Simulation summary

Within DFT-r2SCAN, a neutral N vacancy in Zr4TiN5 (I4/m) (N-rich) is found to have a defect formation enthalpy ΔH_f of 3.3 eV.
A neutral vacancy on the S sublattice in Sr2ZnS3 (Pnma, orthorhombic) (under sulfur-rich conditions) was studied in DFT-r2SCAN, where its defect formation enthalpy ΔH_f equals 3.7 eV.
Within DFT-r2SCAN, a neutral Mn vacancy in B2 MnNi (Pm-3m) (Mn-rich) is found to have a defect formation enthalpy ΔH_f of 2.1 eV.
A neutral vacancy on the Mg sublattice in ordered Mg0.8Hg0.2S (Cmc21, orthorhombic) (under magnesium-rich conditions) was studied in DFT-r2SCAN, where its defect formation enthalpy ΔH_f equals 6.0 eV.
Within DFT-r2SCAN, a neutral vacancy on the Pt sublattice in Pt3Ga7 (Im-3m, cubic) (under platinum-rich conditions) is found to have a defect formation enthalpy ΔH_f of 2.6 eV.
A neutral vacancy on the Ti sublattice in CaFe3Ti4O12 (Im-3, cubic) (under titanium-rich conditions) was studied in r2SCAN+U, where its defect formation enthalpy ΔH_f equals 7.7 eV.
A neutral vacancy on the Ga sublattice in CoGaGe2 (Cmcm, orthorhombic) (under gallium-rich conditions) was studied in DFT-r2SCAN, where its defect formation enthalpy ΔH_f equals -0.2 eV.
A neutral vacancy on the As sublattice in ScAsS (P4/nmm, tetragonal) (under arsenic-rich conditions) was studied in r2SCAN+rVV10, where its defect formation enthalpy ΔH_f equals 0.1 eV.
A neutral vacancy on the O sublattice in cubic double perovskite Sr2AlTaO6 (under oxygen-rich conditions) was studied in DFT-r2SCAN, where its defect formation enthalpy ΔH_f equals 7.1 eV.
A neutral vacancy on the Al sublattice in ZnGaAlSe4 (I-4, tetragonal) (under aluminum-rich conditions) was studied in DFT-r2SCAN, where its defect formation enthalpy ΔH_f equals 4.3 eV.
A neutral Se vacancy in Sc6AsSe3 (P21/m) (Se-rich) was studied in DFT-r2SCAN, where its defect formation enthalpy ΔH_f equals 3.7 eV.
Within DFT-r2SCAN, a neutral vacancy on the Mo sublattice in LaMoO5 (P21/c, monoclinic) (under molybdenum-rich conditions) is found to have a defect formation enthalpy ΔH_f of 11.4 eV.
A neutral vacancy on the Al sublattice in YAl (Cmcm, orthorhombic) (under aluminum-rich conditions) was studied in r2SCAN+rVV10, where its defect formation enthalpy ΔH_f equals 2.0 eV.
A neutral vacancy on the C sublattice in Ta5NbC6 (C2/m, monoclinic) (under carbon-rich conditions) was studied in DFT-r2SCAN, where its defect formation enthalpy ΔH_f equals 0.5 eV.
Within DFT-r2SCAN, a neutral Ni vacancy in FeNi2 (I41/amd) (Ni-rich) is found to have a defect formation enthalpy ΔH_f of 1.7 eV.
A neutral vacancy on the O sublattice in CsCuO (Cmcm, orthorhombic) (under oxygen-rich conditions) was studied in DFT-r2SCAN, where its defect formation enthalpy ΔH_f equals 4.1 eV.
A neutral vacancy on the O sublattice in TeS4O14 (P21/c, monoclinic) (under oxygen-rich conditions) was studied in r2SCAN+rVV10, where its defect formation enthalpy ΔH_f equals 1.8 eV.
A neutral vacancy on the Mn sublattice in MgMnTe2 (P-4m2, tetragonal) (under manganese-rich conditions) was studied in r2SCAN+rVV10, where its defect formation enthalpy ΔH_f equals 3.1 eV.
Within DFT-r2SCAN, a neutral vacancy on the Ni sublattice in CoNi7 (Fm-3m, cubic) (under nickel-rich conditions) is found to have a defect formation enthalpy ΔH_f of 1.6 eV.
A neutral N vacancy in Ga3O3N (R-3m) (N-rich) was studied in DFT-r2SCAN, where its defect formation enthalpy ΔH_f equals 3.4 eV.
A neutral vacancy on the La sublattice in La3Ag4Sn4 (Immm, orthorhombic) (under lanthanum-rich conditions) was studied in DFT-r2SCAN, where its defect formation enthalpy ΔH_f equals 4.0 eV.
A neutral vacancy on the S sublattice in Ba3Ag2S4 (C2/c, monoclinic) (under sulfur-rich conditions) was studied in DFT-r2SCAN, where its defect formation enthalpy ΔH_f equals 3.4 eV.
A neutral Cu vacancy in BaDyCuTe3 (Cmcm) (Cu-rich) was studied in r2SCAN+rVV10, where its defect formation enthalpy ΔH_f equals 0.4 eV.
Within DFT-r2SCAN, a neutral O vacancy in Zn2SiO4 (I-42d) (O-rich) is found to have a defect formation enthalpy ΔH_f of 5.4 eV.